DFT results

formula, space group, method, g(EF) [per eV per atom]
RuThH₃, Cmcm, r2SCAN meta-GGA, 0.14
dihafnium nitride, I4₁/amd, r2SCAN meta-GGA, 0.43
Cu₂CeGe₂, I4/mmm, r2SCAN meta-GGA, 0.31
Ho2NiAs2, P63/mmc, r2SCAN meta-GGA, 0.22